BiSb3Se2Te4 (R3m, rhombohedral), -3% biaxial strain in the (0001) plane; DFT-LDA; mean atomic volume 29.1 Å³/atom